Calculated properties

amorphous InGaZnO4 with 6.9 OH per nm², band of the symmetric C-H stretch of CH3 bonded to Sn (2 modes per cell) at the reacting site after the step O-SnMe3* + H2O → O-SnMe2(OH)* + CH4 (earlier: SnMe4 binds at O-H and loses Me as CH4), 1.2 nm² cell by r2SCAN+rVV10 (remark: such values missed their lab check in r2SCAN+rVV10; one small patch, and a learned potential made the glass; the product may have lower forms) → min. harmonic freq. in the band 3022 cm-1, maximum harmonic wavenumber among the band's modes 3036 cm-1
ZB GaAs, Ag_Ga, lowest-energy configuration for each charge state by HSE06 (remark: it may have changed its form) → defect level E(0/-1) − Ev in the most stable orientation, uniaxially stressed along [110] to +1% strain 0.264 eV
IrO2 (space group P42/mnm), K on Ir's site by r²SCAN → net Bader charge of potassium 0.83 e, K magnetic moment 0.03 μB, relaxation volume 12.0 Å³, minimum K-O distance 2.21 Å
monoclinic HfO2 (space group P21/c), Mg on Hf's site next to Nb on Hf's site, charge 0, spin 1/2, about C1 symmetry, nucleus: Mg with 6 O at 2.10 to 2.23 Å, part of the defect, 2.17 Å from the atom with the most spin by HSE06 (remark: this charge is never the stable one; the isotropic part lacks core polarization) → ²⁵Mg principal hyperfine coupling constant of smallest magnitude 1.60 MHz, ²⁵Mg principal hyperfine coupling constant of intermediate magnitude 2.38 MHz, largest-magnitude ²⁵Mg A-tensor eigenvalue 2.39 MHz
Ru(0001), with a quarter layer of O in hcp hollows (2×2), band of the umbrella of CH3 bonded to C (one mode per cell) at the reacting site after the step Pt(MeCp)Me3 → Pt(MeCp)Me2* + Me*, simulation cell of 1.0 nm² by rev-vdW-DF2 (remark: such values missed their lab check in r2SCAN+rVV10; the product may have lower forms) → harm. freq. 1360 cm-1
ZrO2:(Sr,Nb) in the polar Pca2₁ phase, on 6.25% and 12.5% of cation sites respectively, zero stress, single Zr26Nb4Sr2O64 SQS, homogeneous polarization switching via the tetragonal phase by LDA (remark: the same calculation in r2SCAN+rVV10 missed its lab check; the tetragonal structure is distorted; real films switch at far lower fields) → intrinsic coercive field from max. dE/dP along the path, forward switching 6.4 MV/cm, backward intrinsic coercive field (maximum-slope estimate from the switching path) 10.2 MV/cm
amorphous multicomponent oxide with In, Ga and Zn cations in a mole ratio of 1:2:1, O atom (bonded to 1 In and 2 Ga; 3.90 Å from the defect) at interstitial H (charge +1; as a hydroxyl; nearest metals Ga at 2.5 Å, Zn at 2.5 Å, Zn at 2.6 Å, In at 2.8 Å and Ga at 3.0 Å) by LAK on r2SCAN geometries (remark: such values missed their lab check; a learned potential made the glass) → electric quadrupole coupling constant C_Q of the O-17 nucleus 4.48 MHz
a-InGaO (In:Ga = 1:1), In atom (bonded to 6 O; to 5 O without the defect; 3.99 Å from the defect) at an O vacancy holding one H (charge -1; as H on metal; the missing O was bonded to 3 In and 1 Ga; nearest metals Ga at 1.7 Å, In at 2.0 Å, In at 2.4 Å, In at 2.7 Å and In at 2.9 Å) by r²SCAN (remark: not checked against measurements; a learned potential made the glass; the structure isn't a minimum in HSE06; it may ionize in a larger cell; metals trap two of the electrons, and in HSE06 such forms are almost never as stable as charge +1; without the cell's charged background, about 0.2 eV higher per unit of positive charge; with the core hole its sign may differ) → ΔEB(In 1s, initial state) with respect to the pristine-film In average 0.46 eV, initial-state chemical shift of the In 1s XPS binding energy from the same atom's defect-free value 0.06 eV
gaseous CH2CCHNH2, p = 10 Pa, p(N2) = 100 Pa by unimolecular rate theory on PBE0-D3(BJ) (remark: the same calculation in ωB97M-V missed its lab check on main-group rates; faster routes may be missing) → log10(k_max / s⁻¹) for total one-step unimolecular decomposition at 100 °C, with k_max an upper bound -27.4, log10(k_max / s⁻¹) for total one-step unimolecular decomposition at 200 °C, with k_max an upper bound -17.8, log10(k_max / s⁻¹) for total one-step unimolecular decomposition at 300 °C, with k_max an upper bound -11.6, log10(k_max / s⁻¹) for total one-step unimolecular decomposition at 400 °C, with k_max an upper bound -7.4, temperature at which the maximum estimate of the total one-step unimolecular dissociation rate reaches 0.01 s⁻¹ 610 °C
amorphous multicomponent oxide with In, Ga and Zn cations in a mole ratio of 2:1:1, Zn atom (neighbours O at 1.94, 2.05, 2.16 and 2.19 Å; H at 1.66 Å; nearest metal In at 3.09 Å; 1.66 Å from the defect) at an O vacancy holding one H (charge -1; as H on metal; the missing O was bonded to 1 In, 1 Ga and 1 Zn; nearest metals Ga at 1.5 Å, In at 1.8 Å, Zn at 2.1 Å, In at 3.6 Å and In at 3.6 Å) by LAK on r2SCAN geometries (remark: such values missed their lab check; a learned potential made the glass; it may ionize in a larger cell; metals trap two of the electrons, and in HSE06 such forms are almost never as stable as charge +1) → ⁶⁷Zn NMR quadrupolar coupling parameter C_Q -28.5 MHz, quadrupolar asymmetry parameter ηQ 0.89
(111)-oriented copper with 13.7 × 10¹⁴ sulfur atoms/cm² added to its bare surface, recoil ejection of S from the surface, outermost surface S, 4-fold coordinated to Cu, one run after a 7.492 eV kick straight out along the normal, lateral cell area 0.66 nm², 0 K by r2SCAN molecular dynamics → increase in potential energy at t = 127.1 fs 6.18 eV
monoclinic ZrO2 (space group P2_1/c), Ta_Zr–H_i center, charge +1, spin 1/2, about C1 symmetry, nucleus: Zr with 7 O at 2.05 to 2.28 Å, 3.43 Å from the atom with the most spin by HSE06 (remark: hardly checked against measurements for such a metal; this charge is never the stable one; the isotropic part lacks core polarization) → axial hyperfine parameter b of ⁹¹Zr (defined by A∥ = a + 2b) -0.31 MHz
AlAs (space group F-43m), Be substituting for Al at the As core of a 30° Shockley partial, Burgers vector 1/6⟨112⟩, line along ⟨110⟩, glide plane (111), core structure: glide set, with its core atoms paired along the line, one defect per 16.1 Å of line by r²SCAN → dNN(Be) at the dislocation core, q = -1 2.25 Å, Loewdin partial charge of the beryllium atom at the dislocation core, for overall defect charge -1 1.38 e, lowest-energy site to core center distance (q = -1) 2.0 Å, excess Voronoi volume of its most stable site in the clean dislocation core, for charge state -1 -0.8 %
Ge(111) surface with each topmost Ge atom bonded to one H atom, etch step (*Ge)GeF3 + HF(g) → *GeH + GeF4(g) (HF breaking the last Ge-Ge back bond), in-plane cell area of 1.25 nm² by rev-vdW-DF2//r2SCAN+rVV10 (remark: not checked against measurements) → initial-state adsorption energy Ead (negative for binding) -0.34 eV, reaction energy from separated reactants to separated products 0.65 eV, adsorbed product complex energy with respect to the isolated reactants 0.48 eV, energy required to desorb the volatile reaction product 0.17 eV
H2C2O4-mediated scission of the Ti–O bond of the TiO2 cluster model Ti(OH)3-OTi(OH)3 in water, microsolvated by 3 extra waters, 1 mol/L etchant, metal binds the entering ligand first by ωB97M-V/SMD//B3LYP-D4 (remark: this method missed its lab check; the metal has fewer neighbors than in many solids, so may react far more easily than its film; the metal may hold too few waters; ωB97M-V's barriers on metals are below measured ones; forms with a further bridge, which can be much lower, were left out) → overall free-energy barrier ΔG‡ (25 °C, largest climb from the reactants or any earlier minimum) 51.0 kJ/mol, log10 k (Eyring, per bond, k in s⁻¹, 25 °C, 1 M etchant) 3.9
crystalline AlSb (F-43m) containing 6.25 O_Sb impurities per hundred Sb sites (1.1×10²¹ cm⁻³), periodic charge-neutral dopants, lattice of the undoped crystal from vdW-corrected r2SCAN (rVV10), site point group 3m, no spin-orbit coupling by TASK on r2SCAN geometries (remark: not checked against measurements; other states lie between the host-like edges) → calculated Δ(EC − EV) on doping for the host-like band edges 0.026 eV
In2O3 with an amorphous structure, In atom (neighbours O at 2.10, 2.12, 2.13 and 2.23 Å; H at 1.84 Å; nearest metal In at 3.14 Å; 1.84 Å from the defect) at interstitial H (charge -1; as H on metal; nearest metals In at 1.8 Å, In at 2.0 Å, In at 3.1 Å, In at 3.2 Å and In at 3.2 Å) by LAK ΔSCF on r2SCAN geometries (remark: not checked against measurements; a learned potential made the glass; usually not the lowest form at this charge; without the cell's charged background, about 0.2 eV higher per unit of positive charge) → ΔBE(In 3d) relative to the In mean in the defect-free film -0.28 eV
clean, 2×1-reconstructed (001) face of silicon, band of the antisymmetric Si-H stretch of SiH2 bonded to Ge and Si (one mode per cell) at the reacting site after the step Si2H6(g) → Si2H5* + H* (at neighbouring atoms of two dimers in one row (bare Si and bare Ge)), simulation cell of 2.4 nm² by r2SCAN+rVV10 (remark: not checked against measurements; the product may have lower forms) → out-of-plane IR intensity per cell 0.2 km/mol
β-Si3N4 (space group P63/m), Si on N's site next to interstitial H, on the N site with 3 Si neighbours at a mean 1.74 Å, net spin 1 μB at charge +1 and 0 μB at charge 0 by HISS (remark: one charge is never the lowest (negative U); such values missed their lab check) → E_rel (q = +1, from the q = 0 geometry) 1.29 eV, Huang–Rhys factor in charge state +1, starting from the geometry of charge state 0 25, accepting-mode phonon energy ħΩ for charge state +1, along the +1/0 configuration coordinate 45 meV, E_rel (q = 0, from the q = +1 geometry) 1.59 eV, Huang–Rhys factor in charge state 0, starting from the geometry of charge state +1 31, accepting-mode phonon energy ħΩ for charge state 0, along the +1/0 configuration coordinate 48 meV
a-GaZnO (Ga:Zn = 5:1), Ga atom (bonded to 5 O; 3.34 Å from the defect) at an O vacancy holding one H (charge +1; as H on metal; the missing O was bonded to 3 Ga; nearest metals Ga at 1.6 Å, Ga at 2.0 Å, Ga at 3.0 Å, Ga at 3.1 Å and Zn at 3.3 Å) by r²SCAN (remark: not checked against measurements; a learned potential made the glass; includes a lasting rearrangement of the glass; without the cell's charged background, about 0.2 eV higher per unit of positive charge; with the core hole its sign may differ) → ΔEB(Ga 1s, initial state) with respect to the pristine-film Ga average 0.21 eV, initial-state chemical shift of the Ga 1s XPS binding energy from the same atom's defect-free value 0.40 eV
a shorted capacitor of wurtzite Al0.67Sc0.33N (0001) between Mo(110) electrodes, 8 cation planes thick, ordered alloy with zigzag chains of the rarer cation, bcc Mo strained to fit the film, single domain, with 1/3 O added for each outermost cation at its top interface by PBEsol on r2SCAN+rVV10 geometries (remark: not checked against measurements; an interface reacted; such voltages were far off in lab checks, mostly with the wrong sign) → built-in voltage Vbi (top minus bottom electron barrier, D = 0) 0.12 V
single In adatom on suspended single-layer 1H-MoS2 in which one vertical S pair is replaced by O, activated state for permeation through the membrane by r2SCAN+rVV10 → deformation energy, E_def, of the 2D sheet 7.33 eV
NH2O⁻-induced Si–H bond rupture in Si(SiH3)2(OH)-H (a molecular model of silicon) in aqueous media, microsolvated by 3 extra waters, 1 mol/L etchant, associative route by ωB97M-V/SMD//B3LYP-D4 (remark: this method missed its lab check; the change with temperature is unreliable) → overall free-energy barrier ΔG‡ (80 °C, largest climb from the reactants or any earlier minimum) 54.7 kJ/mol, log10 k (Eyring, per bond, k in s⁻¹, 80 °C, 1 M etchant) 4.8
S_Si + H near the SiO2/Si(001) interface, distance from interface 1 into the Si: 4.0 Å by TASK (remark: one site in one model; shallow levels aren't counted) → charge state of lowest formation energy with EF at the silicon valence band edge 1 e, stable charge state with the Fermi level at the conduction band minimum of Si 0.00 e
monoclinic (P21/c) Hf0.5Zr0.5O2 with Al on 6.25% of the cation sites and Cl on 3.12% of the anion sites, stress-free, one quasi-random Hf15Zr15Al2O62Cl2 cell by HSE06 on r2SCAN+rVV10 geometries (remark: not checked against measurements) → highest occupied level relative to that of the polar Pca2_1 phase, aligned at the anions -0.02 eV, conduction-band offset relative to the polar Pca21 phase (anion-aligned) -0.18 eV
Si vacancy with 4 N in place of 4 C beside it near the interface of nitrided SiO2 on the polar faces of 4H-SiC, interface 1 of nitrided SiO2 on Si-face 4H-SiC (0001), 3.2 Å into the 4H-SiC by HISS (remark: one site in one model; the same calculation in HSE06 missed its lab check) → thermodynamic transition level ε(+2/0) relative to the 4H-SiC valence band maximum 1.00 eV
tetragonal SrTiO3 (space group I4/mcm), Hg_Ti, total magnetic moment 0 μB for q = +2 and 1 μB for q = +1 by DD-r2SCAN (remark: one charge is never the lowest (negative U); depends on the cell's size; may include a distortion of the host itself) → configuration-coordinate difference ΔQ between the q = +2 and q = +1 equilibrium geometries 1.77 amu^½ Å, largest atomic displacement between the +2 and +1 charge states 0.14 Å
gaseous Si(CF3), name: (trifluoromethyl)silicon by G0W0@ωB97X-D3(BJ)//ωB97X-D3(BJ) (remark: not checked against measurements) → vertical ionization energy from occupied level 7 (counted from the HOMO, degenerate levels as one) 15.7 eV, vertical ionization energy from occupied level 8 (counted from the HOMO, degenerate levels as one) 16.7 eV, vertical ionization energy from occupied level 9 (counted from the HOMO, degenerate levels as one) 19.8 eV, vertical ionization energy from occupied level 10 (counted from the HOMO, degenerate levels as one) 19.9 eV, vertical ionization energy from occupied level 11 (counted from the HOMO, degenerate levels as one) 23.3 eV, vertical ionization energy from occupied level 12 (counted from the HOMO, degenerate levels as one) 37.9 eV
HfZrO4 (space group Pc), W on Hf's site next to a vacancy of O, polar orthorhombic phase, Hf and Zr in alternate (001) planes, charge +1, spin 1/2, on the O site with 2 Hf and 2 Zr at a mean 2.19 Å, about C1 symmetry, nucleus: Zr with 7 O at 2.02 to 2.27 Å, 3.44 Å from the atom with the most spin by r2SCAN on HSE06 geometries (remark: not checked against measurements; the sign means little, as η is near 1) → quadrupolar coupling constant of ⁹¹Zr -20.0 MHz
amorphous-phase GeS2, reaction S-S + NH3 → S-NH2 + H-S of one molecule with one S-S bond, averaged over 3 representative bonds by r2SCAN on r2SCAN+rVV10 geometries (remark: barely checked against measurements; a learned potential made the glass; probably about 0.2 eV too low, to judge by coupled cluster on molecules; many such bonds gave no path; at some sites it includes a lasting rearrangement of the glass) → E(TS) − E(free molecule) − E(empty glass) 2.06 eV
a Si vacancy with added H near the interface of HfO2/SiO2 on Si(001), 3.0 Å into the Si from interface 1, the upper (001) face of Si against SiO2 by r²SCAN (remark: one site in one model; not checked against measurements) → binding energy Eb vs. H_i located 6.5 Å into the Si (EF at the Si CBM, positive = bound) 2.15 eV
amorphous Al2O3 with a surface OH density of 7.2 nm⁻², Al atom (in C2H6Al; bonded to 2 C, and to 2 O of the surface) of the adsorbed product of the step O-H* + AlMe3 → O-AlMe2* + CH4, adsorbate coverage of 0.90 per nm² by PBEsol ΔSCF on r2SCAN+rVV10 geometries (remark: its lab check passed, but had no case like this; one small patch, and a learned potential made the glass; the surface is metastable, as it has a lower form; the product may have lower forms) → binding energy offset of the aluminum 2p3/2 photoemission peak from the substrate's own peak -0.48 eV